First-principles data

Crystal & Space group & Case & Functional & Remark & WF [eV] \\
\hline
WCo5 & P-62m & (10-10) surface, 3.8 Å film & GGA-PBEsol & - & 4.66 \\
BaPdGe3 & - & (100) film, about 9 Å thick & BLYP & - & 3.39 \\
PdAgSn$_4$ (101) & P4/mmm, #123 & 15.1-Å-thick slab & r2SCAN+SOC & - & 4.29 \\
V$_4$ZnAlC$_2$ (11$\bar{2}$0) & P$\bar{6}$m2, #187 & 7.2-Å-thick slab & DFT-LDA & - & 3.56 \\
Ti$_2$AgAl$_3$ (010) & Cmmm, #65 & 6.2-Å-thick slab & GGA-PBEsol & - & 4.28 \\
TiRhP (10$\bar{1}$0) & P$\bar{6}$2m, #189 & 5.4-Å-thick slab & GGA-PBEsol & doubtful: the cell's symmetry or starting geometry may have kept it from a lower structure & 3.92 \\
CaNiSb$_2$ (100) & P4/nmm, #129 & 8.6-Å-thick slab & DFT-LDA & doubtful & 4.13 \\
AuAg$_2$In (100) & I4/mmm, #139 & 6.1-Å-thick slab & TM & - & 4.37 \\
Zr2Ta3Ge4 & P21/c & (010) surface, 13.9 Å film & GGA-PBEsol & - & 3.71 \\
CdHg$_2$Te$_3$ (110) & F222, #22 & 9.0-Å-thick slab & v2-sregTM & - & 4.26 \\
Hf3SiC & Cmcm & (110) surface, 6.5 Å film & BEEF-vdW & - & 3.67 \\
Sc4CoSb & C2/c & (110) surface, 12.8 Å film & r2SCAN meta-GGA & - & 3.59 \\
Ag$_2$Sn & - & film, in (100) orientation,, approx. thickness 7 Å, In instead of the outermost Sn & N12 & doubtful & 3.68 \\
La2SbSe & - & (11-20) film, about 9 Å thick ({110} on the underlying cubic axes) & rMS-RPBEl & - & 2.90 \\
ScSbSe2Te & - & As substituting for Te (next to 3 Sb) in a sheet, 1 in 6 & r2SCAN meta-GGA & doubtful & 5.26 \\
TaAl (100) & I4$_1$/amd, #141 & 9.8-Å-thick slab & r2SCAN+SOC & - & 4.50 \\
SrCu$_4$Ga$_4$ (101) & I4/m, #87 & 7.9-Å-thick slab & r2SCAN meta-GGA & - & 4.40 \\
Y$_3$Zn$_2$Ga & - & film, in (110) orientation,, approx. thickness 8 Å, Sn instead of the outermost Ga & mBEEF & - & 3.88 \\
PtSeTe (010) & P2$_1$/m, #11 & 9.8-Å-thick slab & AM05 & - & 4.88 \\
CrNi$_4$ (101) & I4/m, #87 & 8.7-Å-thick slab & r2SCAN meta-GGA & - & 4.68 \\
SrPdSb & - & film, in (11$\bar{2}$0) orientation,, ~9 Å thick, indexed on the ordered crystal's axes, outermost Sb replaced by Bi & r2SCAN meta-GGA & - & 3.87 \\
ZrPd2Ag & P4/mmm & (110) surface, 7.3 Å film & r2SCAN meta-GGA & doubtful & 4.34 \\
Au$_6$In$_3$Sb$_2$ (001) & P2$_1$/c, #14 & 4.9-Å-thick slab & GGA-PBEsol & doubtful: the cells may differ in a second way, such as a distortion that only some of them made, so their differences needn't come from the stated change & 4.45 \\
Au2SnSb & R3m & (11-20) surface, 8.3 Å film & HISS+SOC & - & 4.46 \\
ScTi$_2$Co$_3$ (110) & P4/mmm, #123 & 8.4-Å-thick slab & GGA-PBEsol & - & 4.05 \\
SrCa$_2$In$_2$Ge (010) & Cmcm, #63 & 17.5-Å-thick slab & HSE06 hybrid DFT & - & 2.77 \\
PuCl$_3$ (0001) & P6$_3$/m, #176 & 8.3-Å-thick slab & GGA-PBEsol & doubtful & 5.39 \\
ScNbC2 & P63/mmc & (11-20) surface, 4.8 Å film & HSE03 & - & 3.46 \\
TiRuRhIn (110) & F$\bar{4}$3m, #216 & 8.8-Å-thick slab & N12 & - & 4.05 \\
BaGa2Al4 & - & (110) film, about 9 Å thick (on the ordered crystal's own axes), with Ge for the outermost Ga & GGA-PBEsol & - & 3.92 \\
TaCu2Al & P4/mmm & (110) surface, 8.1 Å film & GGA-PBEsol & - & 4.45 \\
Ti3Sn & I4/mmm & (100) surface, 8.0 Å film & GGA-PBEsol & - & 4.11 \\